{"formula": "scandium chromium carbide Sc2CrC2", "sg": "No. 12", "case": "chromium-site cobalt, sublattice concentration 1/6", "xc": "r2SCAN-L", "remark": "doubtful: it includes the strain energy of another functional's geometry", "substitution energy E_sub [eV]": -0.08}
{"formula": "MgBeSn2P4", "sg": "I-4", "case": "Zn substituting for Mg, 1 in 4", "xc": "TPSS", "remark": "doubtful: it includes the strain energy of another functional's geometry", "substitution energy E_sub [eV]": 0.67}
{"formula": "Mo-Pd compound MoPd2", "sg": "No. 139", "case": "palladium-site indium, sublattice concentration 1/18", "xc": "HSE", "substitution energy E_sub [eV]": -0.22}
{"formula": "CsPH", "sg": "No. 1", "case": "cesium-site potassium (10-fold site), sublattice concentration 1/12", "xc": "HSE", "substitution energy E_sub [eV]": 0.19}
{"formula": "magnesium zirconium nitride MgZr3N", "sg": "No. 63", "case": "zirconium-site tantalum (15-fold site), sublattice concentration 1/18", "xc": "PET-MAD-S 1.6 (machine-learned potential)", "substitution energy E_sub [eV]": 0.78}
{"formula": "β-MoSi2", "case": "silicon-site sodium, sublattice concentration 1/18", "xc": "rev-vdW-DF2", "remark": "doubtful: it includes the strain energy of another functional's geometry", "substitution energy E_sub [eV]": 2.54}
{"formula": "rock-salt ZrC", "sg": "No. 225", "case": "carbon-site fluorine, sublattice concentration 1/16", "xc": "r2SCAN+SOC", "substitution energy E_sub [eV]": -3.71}
{"formula": "HgTeSe2", "case": "selenium-site arsenic in a sheet, sublattice concentration 1/24", "xc": "HSE", "substitution energy E_sub [eV]": 0.93}
{"formula": "strontium tantalum vanadium oxide SrTa2V2O11", "sg": "No. 8", "case": "tantalum-site rhenium (site 2 of 2), sublattice concentration 1/4", "xc": "N12", "remark": "doubtful: it includes the strain energy of another functional's geometry", "substitution energy E_sub [eV]": 5.68}
{"formula": "Be2SnGeP4", "sg": "I-4", "case": "Si substituting for Ge, 1 in 4", "xc": "r²SCAN", "substitution energy E_sub [eV]": -0.42}
{"formula": "L12 PtNi3", "case": "platinum-site molybdenum, sublattice concentration 1/8", "xc": "PET-OMat-S (machine-learned potential)", "substitution energy E_sub [eV]": 0.15}
{"formula": "2H-CuAlO2", "sg": "P63/mmc", "case": "Ti substituting for Al, 1 in 18", "xc": "LDA", "remark": "doubtful: it includes the strain energy of another functional's geometry", "substitution energy E_sub [eV]": 1.61}
{"formula": "La-Y-Ag-Zn compound LaYAgZn", "sg": "No. 216", "case": "silver-site gold, sublattice concentration 1/8", "xc": "GGA-PBEsol", "substitution energy E_sub [eV]": -1.05}
{"formula": "Cd5S3Se2", "sg": "C2", "case": "Cu substituting for Cd (site 1 of 3), 1 in 15", "xc": "MS1", "remark": "doubtful: it includes the strain energy of another functional's geometry", "substitution energy E_sub [eV]": 1.63}
{"formula": "rubidium calcium cadmium fluoride Rb2CaCdF6", "sg": "No. 225", "case": "cadmium-site aluminum, sublattice concentration 1/4", "xc": "r2SCAN+D3(BJ)-ATM", "substitution energy E_sub [eV]": -1.56}
{"formula": "Sc8CuC4", "sg": "P-1", "case": "Hf substituting for Sc (site 1 of 2), 1 in 16", "xc": "GAM", "substitution energy E_sub [eV]": -0.24}
{"formula": "cubic CaF2", "case": "calcium-site titanium, sublattice concentration 1/16", "xc": "PET-OMat-S+D3(BJ) (machine-learned potential)", "substitution energy E_sub [eV]": 4.20}
{"formula": "In3Ga3As2Sb4", "sg": "Pmm2", "case": "Al substituting for Ga (site 1 of 3), 1 in 6", "xc": "r2SCAN+D3(BJ)", "substitution energy E_sub [eV]": -0.04}
{"formula": "Ga4Se3S", "sg": "No. 26", "case": "selenium-site phosphorus (site 3 of 3), sublattice concentration 1/12", "xc": "rVV10", "substitution energy E_sub [eV]": 1.30}
{"formula": "La5Ru2Zn", "sg": "Fmmm", "case": "Ba substituting for La (3-fold site), 1 in 20", "xc": "MS-PBEl", "remark": "doubtful: it includes the strain energy of another functional's geometry", "substitution energy E_sub [eV]": 0.84}
{"formula": "Mn5Si3-type Y5Si3", "case": "silicon-site gallium, sublattice concentration 1/12", "xc": "r²SCAN", "substitution energy E_sub [eV]": 0.48}
{"formula": "AuAg2SiSe4", "sg": "No. 121", "case": "silicon-site antimony, sublattice concentration 1/4", "xc": "BLYP", "remark": "doubtful: it includes the strain energy of another functional's geometry", "substitution energy E_sub [eV]": 1.10}
{"formula": "La2Cd2PSbO2", "sg": "No. 99", "case": "oxygen-site sulfur, sublattice concentration 1/8", "xc": "LDA", "remark": "doubtful: it includes the strain energy of another functional's geometry", "substitution energy E_sub [eV]": 3.87}
{"formula": "Ti2O3", "sg": "Immm", "case": "N substituting for O (site 1 of 2), 1 in 27", "xc": "GGA-PBEsol", "substitution energy E_sub [eV]": 2.03}
{"formula": "Yb3Si5", "sg": "P31m", "case": "Sn substituting for Si (3-fold site), 1 in 15", "xc": "GGA-PBEsol", "substitution energy E_sub [eV]": 0.90}
{"formula": "Ir-Rh compound Ir4Rh", "sg": "No. 12", "case": "rhodium-site silver, sublattice concentration 1/6", "xc": "HSE", "remark": "doubtful: it includes the strain energy of another functional's geometry", "substitution energy E_sub [eV]": 1.80}
{"formula": "pyrite-type PdSe2", "case": "palladium-site aluminum, sublattice concentration 1/8", "xc": "LDA", "remark": "doubtful: it includes the strain energy of another functional's geometry", "substitution energy E_sub [eV]": -0.47}
{"formula": "CdGeP2 chalcopyrite", "case": "cadmium-site sodium, sublattice concentration 1/10", "xc": "MS0", "remark": "doubtful: it includes the strain energy of another functional's geometry", "substitution energy E_sub [eV]": 0.82}
{"formula": "Sn4Ge5Si7", "sg": "No. 8", "case": "silicon-site lead (site 1 of 7), sublattice concentration 1/14", "xc": "HSE", "remark": "doubtful: it includes the strain energy of another functional's geometry", "substitution energy E_sub [eV]": 0.88}
{"formula": "Pb7Se5Te2", "sg": "C2/m", "case": "In substituting for Pb (site 1 of 4), 1 in 21", "xc": "GGA-PBEsol", "substitution energy E_sub [eV]": 0.55}
{"formula": "magnesium cobalt chromium sulfide MgCoCrS4", "sg": "No. 74", "case": "sulfur-site phosphorus (next to 2 Co, 1 Cr and 1 Mg), sublattice concentration 1/16", "xc": "TM", "remark": "doubtful: it includes the strain energy of another functional's geometry", "substitution energy E_sub [eV]": 1.82}
{"formula": "calcium platinum gold oxide CaPt2AuO6", "sg": "No. 12", "case": "oxygen-site sulfur (3-fold site), sublattice concentration 1/18", "xc": "r²SCAN", "substitution energy E_sub [eV]": 1.37}